First-principles data

DFT (r2SCAN) run on GaPdHf in P6̄2m finished: ΔEf = -0.74 eV atom⁻¹
r²SCAN+U run on FeTlFr₂O₄ in I4̄ finished: ΔEf = -1.37 eV atom⁻¹
DFT (r2SCAN) run on AlNi₃Ca₂P₄ in P4̄m2 finished: ΔEf = -0.85 eV atom⁻¹
DFT (r2SCAN) run on Ca3Rh8In in R3m finished: ΔEf = -0.38 eV atom⁻¹
DFT (r2SCAN) run on NiIrSi2 in Pmc21 finished: ΔEf = -0.61 eV atom⁻¹
r²SCAN+rVV10 run on C₂₃H₁₅NO in P1̄ finished: ΔEf = 0.03 eV atom⁻¹
DFT (r2SCAN) run on YMg4 in I4/m finished: ΔEf = -0.01 eV atom⁻¹
r²SCAN+rVV10 run on beta-K₂Te₂ in P6₃/mmc finished: ΔEf = -1.00 eV atom⁻¹